r2SCAN run on amorphous InGaZnO4 generated with a cooling rate of 3 K/ps, O atom (bonded to 2 In and 1 Ga at 1.83 to 2.15 Å), defect-free, quenched sample 7 (remark: such values missed their lab check; a learned potential made the glass) finished: quadrupole coupling C_Q of ¹⁷O = 4.60 MHz, field-gradient asymmetry η = 0.25